Calculated properties

compound & symmetry & system & method & result & measured \\
\hline
AlBAs2 & P-4m2 & -1% biaxial strain in the (001) plane & HSE06@PBE & computed band gap E_g 1.19 eV & - \\
alpha-cesium chloride & - & - & PBEsol & unit cell dimension a 4.071 Å; theoretical density 4.143 g/cm3; average nearest-neighbor distance ⟨d_NN⟩ 3.526 Å; minimum first-shell distance around Cl 3.526 Å; maximum distance from Cl to its first-shell neighbors 3.526 Å & a = 4.123 Å (CsCl type, 298 K), density 3.995 g/cm³ (single crystal) \\